DFT results

r²SCAN+SOC gives electrons in cotunnite (PbCl2) [Pnma] a Seebeck coefficient S at T = 600 K and doping concentration 1e+18 cm⁻³ of -764 μV/K, a Seebeck coefficient S at T = 600 K and doping concentration 1e+19 cm⁻³ of -566 μV/K, a Seebeck coefficient S at T = 600 K and doping concentration 1e+20 cm⁻³ of -368 μV/K and a Seebeck coefficient S at T = 600 K and doping concentration 1e+21 cm⁻³ of -178 μV/K.

r²SCAN+SOC predicts that electrons in SrInAsO [P63mc] has a Seebeck coefficient S at T = 900 K and doping concentration 1e+18 cm⁻³ of -410 μV/K, a Seebeck coefficient S at T = 900 K and doping concentration 1e+19 cm⁻³ of -222 μV/K and a Seebeck coefficient S at T = 900 K and doping concentration 1e+20 cm⁻³ of -96 μV/K.